Simulation summary

B3 BeS / r²SCAN (remark: without LO-TO splitting) / highest-frequency Γ mode without LO–TO splitting 556 1/cm
NiAuIn [Imma, #74] / MACE-MPA-0 (machine-learned potential) / G$_H$ 40.36 GPa / E$_{Hill}$ 105.7 GPa / VRH Poisson's ratio 0.310 / aggregate compressional wave velocity V$_P$ 3.681 km/s / S-wave velocity of the polycrystalline material 1.931 km/s / Debye temperature derived from elastic moduli 241.2 K
PbCl2-type CdF$_2$ / r2SCAN+SOC / calculated band gap E$_g$ 3.75 eV [observed: CdF2 (Fm-3m): band gap = 8.0 eV (approximate value)]
GeSbSe$_3$ [R-3, #148], under uniaxial strain of -0.5% in the [1-100] direction / HSE06+D3(BJ) / calculated band gap E$_g$ 0.37 eV